Simulation summary

Q: What does r2SCAN give for K2 Mg2 O3 [P2₁/c]?
A: The electron density of states mass is 0.40 m_e, the effective density of conduction states at 300 K is 6.4e+18 per cm³, the distance to the next conduction band is 2.67 eV, the hole mass is 7.5 m_e, the hole density of states mass is 13 m_e and the effective density of valence states at 300 K is 1.1e+21 per cm³.

Task: estimate the r2SCAN+U+rVV10 result for Cl6 Co1 Cs1 Ni1 [P312].
Answer: electron density of states mass 21 m_e, effective density of conduction states at 300 K 2.4e+21 per cm³, distance to the next conduction band of its spin 0.00 eV, distance to the conduction bottom of the other spin 0.01 eV, hole mass 6.2 m_e and hole density of states mass 7.2 m_e

Q: What does r2SCAN give for Li7Ca2CuN4 [Imm2]?
A: The electron density of states mass is 0.84 m_e, the effective density of conduction states at 300 K is 1.9e+19 per cm³, the distance to the next conduction band is 0.48 eV, the hole mass is 1.5 m_e, the hole density of states mass is 3.0 m_e and the effective density of valence states at 300 K is 1.3e+20 per cm³.

Q: What does r2SCAN+rVV10 give for K3 Se3 Zr1 [C2/m]?
A: The electron density of states mass is 0.57 m_e, the effective density of conduction states at 300 K is 1.1e+19 per cm³, the distance to the next conduction band is 0.41 eV, the hole mass is 3.2 m_e, the hole density of states mass is 5.0 m_e and the effective density of valence states at 300 K is 2.8e+20 per cm³.

Q: What does r2SCAN+rVV10 give for K1 Pm1 Te4 [P4/nbm]?
A: The electron density of states mass is 2.5 m_e, the effective density of conduction states at 300 K is 1e+20 per cm³, the distance to the next conduction band is 0.20 eV, the hole mass is 0.39 m_e, the hole density of states mass is 0.79 m_e and the effective density of valence states at 300 K is 1.8e+19 per cm³.

Q: What does r2SCAN+rVV10 give for Ag1 Cl6 K1 Sc1 [C2]?
A: The electron density of states mass is 10 m_e, the effective density of conduction states at 300 K is 8.3e+20 per cm³, the distance to the next conduction band of its spin is 3.04 eV, the hole mass is 5.9 m_e, the hole density of states mass is 5.6 m_e and the effective density of valence states at 300 K is 3.3e+20 per cm³.

Task: estimate the r2SCAN result for Th3PN3 [R-3].
Answer: electron density of states mass 0.46 m_e, effective density of conduction states at 300 K 7.9e+18 per cm³, distance to the next conduction band 0.66 eV, hole mass 1.3 m_e, hole density of states mass 4.8 m_e and effective density of valence states at 300 K 2.6e+20 per cm³

Q: What does r2SCAN+rVV10 give for Cs1 H1 Rb2 Te1 [P4/mmm]?
A: The electron density of states mass is 0.69 m_e, the effective density of conduction states at 300 K is 1.4e+19 per cm³, the distance to the next conduction band is 0.00 eV, the hole mass is 1.2 m_e, the hole density of states mass is 2.1 m_e and the effective density of valence states at 300 K is 7.4e+19 per cm³.

Task: estimate the r2SCAN+U result for K3 Ni2 O4 [P2₁/m].
Answer: electron density of states mass 8.6 m_e, effective density of conduction states at 300 K 6.4e+20 per cm³, distance to the next conduction band of its spin 0.00 eV, distance to the conduction bottom of the other spin 0.60 eV, hole mass 5.1 m_e and hole density of states mass 6.7 m_e

Q: What does r2SCAN give for In1 O5 Pa1 Sr1 [C2/c]?
A: The electron density of states mass is 0.66 m_e, the effective density of conduction states at 300 K is 1.4e+19 per cm³, the distance to the next conduction band is 0.32 eV, the hole mass is 1.5 m_e, the hole density of states mass is 2.2 m_e and the effective density of valence states at 300 K is 8.4e+19 per cm³.

Q: What does r2SCAN+rVV10 give for C₁₉H₁₆N₂O₄ [P1]?
A: The electron density of states mass is 6.4 m_e, the effective density of conduction states at 300 K is 4.1e+20 per cm³, the distance to the next conduction band is 1.43 eV, the hole mass is 6.4 m_e, the hole density of states mass is 8.2 m_e and the effective density of valence states at 300 K is 5.9e+20 per cm³.

Task: estimate the r2SCAN+U result for Fe1 O6 Sc1 Te1 [P4₂nm].
Answer: electron density of states mass 8.1 m_e, effective density of conduction states at 300 K 5.8e+20 per cm³, distance to the next conduction band of its spin 0.05 eV, hole mass 2.0 m_e, hole density of states mass 1.9 m_e and effective density of valence states at 300 K 6.6e+19 per cm³

Q: What does r2SCAN give for Cl1 H2 Np1 O2 [P2₁/m]?
A: The electron density of states mass is 23 m_e, the effective density of conduction states at 300 K is 2.8e+21 per cm³, the distance to the next conduction band of its spin is 0.01 eV, the hole density of states mass is 23 m_e, the effective density of valence states at 300 K is 2.9e+21 per cm³ and the distance to the next valence band of its spin is 0.02 eV.

Task: estimate the r2SCAN result for Ag2TiI6O18 [R-3].
Answer: electron density of states mass 4.2 m_e, effective density of conduction states at 300 K 2.2e+20 per cm³, distance to the next conduction band 0.11 eV, hole mass 13 m_e, hole density of states mass 18 m_e and effective density of valence states at 300 K 1.9e+21 per cm³

Task: estimate the r2SCAN+U result for Bi1 Cr2 O6 Sr1 [P1].
Answer: electron density of states mass 6.7 m_e, effective density of conduction states at 300 K 4.3e+20 per cm³, distance to the next conduction band of its spin 1.75 eV, hole mass 3.4 m_e, hole density of states mass 5.0 m_e and effective density of valence states at 300 K 2.8e+20 per cm³

Task: estimate the r2SCAN+rVV10 result for Cs4 H2 S1 [I4̄2d].
Answer: electron density of states mass 1.5 m_e, effective density of conduction states at 300 K 4.5e+19 per cm³, distance to the next conduction band 0.40 eV, hole mass 2.6 m_e, hole density of states mass 2.2 m_e and effective density of valence states at 300 K 8.4e+19 per cm³

Task: estimate the r2SCAN+rVV10 result for C₁₁H₁₅N₃OS [P1̄].
Answer: electron density of states mass 3.5 m_e, effective density of conduction states at 300 K 1.6e+20 per cm³, distance to the next conduction band 0.13 eV, hole mass 5.8 m_e, hole density of states mass 4.6 m_e and effective density of valence states at 300 K 2.5e+20 per cm³

Q: What does r2SCAN+U+rVV10 give for Cl4 Fe1 Rb1 Tl1 [P1̄]?
A: The electron density of states mass is 15 m_e, the effective density of conduction states at 300 K is 1.4e+21 per cm³, the distance to the next conduction band of its spin is 0.00 eV, the hole density of states mass is 17 m_e, the effective density of valence states at 300 K is 1.7e+21 per cm³ and the distance to the next valence band of its spin is 0.00 eV.

Task: estimate the r2SCAN+rVV10 result for CsAgDyCl5 [C2/c].
Answer: electron density of states mass 0.60 m_e, effective density of conduction states at 300 K 1.2e+19 per cm³, distance to the next conduction band 0.58 eV, hole mass 2.5 m_e, hole density of states mass 2.2 m_e and effective density of valence states at 300 K 8e+19 per cm³

Task: estimate the r2SCAN result for dihydroxyaluminum sodium carbonate [Imma].
Answer: electron density of states mass 0.57 m_e, effective density of conduction states at 300 K 1.1e+19 per cm³, distance to the next conduction band 0.58 eV, hole mass 7.6 m_e, hole density of states mass 10 m_e and effective density of valence states at 300 K 8.2e+20 per cm³

Task: estimate the r2SCAN+rVV10 result for InSiS3 [P-31m].
Answer: electron density of states mass 0.23 m_e, effective density of conduction states at 300 K 2.8e+18 per cm³, distance to the next conduction band 0.73 eV, hole mass 1.3 m_e, hole density of states mass 3.7 m_e and effective density of valence states at 300 K 1.8e+20 per cm³

Task: estimate the r2SCAN+rVV10 result for CsTaSBr4 [C2].
Answer: electron density of states mass 1.9 m_e, effective density of conduction states at 300 K 6.5e+19 per cm³, distance to the next conduction band 0.68 eV, hole mass 2.7 m_e, hole density of states mass 7.0 m_e and effective density of valence states at 300 K 4.6e+20 per cm³

Task: estimate the r2SCAN+rVV10 result for I6 Li2 Te1 [R3̄].
Answer: electron density of states mass 8.7 m_e, effective density of conduction states at 300 K 6.5e+20 per cm³, distance to the next conduction band 0.00 eV, hole mass 1.8 m_e, hole density of states mass 6.0 m_e and effective density of valence states at 300 K 3.7e+20 per cm³

Task: estimate the r2SCAN+rVV10 result for C10H16N10S2Zn [C2/c].
Answer: electron density of states mass 8.3 m_e, effective density of conduction states at 300 K 6e+20 per cm³, distance to the next conduction band 0.00 eV, hole mass 21 m_e, hole density of states mass 12 m_e and effective density of valence states at 300 K 1e+21 per cm³